Computed values

At the r²SCAN level, ordered Mg<sub>0.5</sub>Zn<sub>0.5</sub>O in P3m1, #156 (ε<sub>biax</sub> = +1% in the (0001) plane) shows a strain energy E<sub>s</sub> of 1.476 meV per atom and an average in-plane stress (tensile positive) of 1.964 GPa.
According to BLYP, InGaSbN in P4/nmm has a density of states within about 0.2 eV of the Fermi energy of 0.241 states/eV per atom.
According to PBEsol, ordered Sn<sub>0.2</sub>Ge<sub>0.8</sub> in R3m, #160 (+0.8% uniaxial deformation along [0001]) has an atomic volume of 25.3 Å³ per atom.
According to rVV10, SnMoS4 in Cm has a heat of formation of -0.45 eV/atom.
At the PBEsol level, ZrMn3CoCu in R3m shows a net magnetization of 0.23 Bohr magnetons per atom.
According to r²SCAN, Rb3KH4 in Pm-3m has a hole effective mass m<sub>h</sub>* harmonically averaged over directions of 0.949 mₑ.
At the r²SCAN level, GaAuPd<sub>4</sub>P in P4/mmm, #123 shows a heat of formation of -0.49 eV/atom.
According to HSE06, Bi2O2Te in I4/mmm (+1.6% biaxial strain in the (001) plane) has a computed smallest direct gap of 1.492 eV, a strain energy E<sub>s</sub> of 5.873 meV per atom and an average in-plane stress (tensile positive) of 2.857 GPa.
At the r²SCAN level, Zn<sub>2</sub>Mg<sub>2</sub>S<sub>3</sub>Te in Amm2, #38 (at 3 GPa) (remark: without LO-TO splitting) shows an ω<sub>max</sub>(Γ) of 413 1/cm.
At the PBEsol level, SrZn2GaGe in Imm2 shows a computed band gap of 0.00 eV.
According to HSE06, CoVGe in F-43m, #216 has an incompressibility of 206 GPa.
At the HSE06+D3 level, TaRbSI<sub>4</sub> in C2, #5 shows a min. optical phonon freq. at Γ (imag. as negative) of 37.12 1/cm.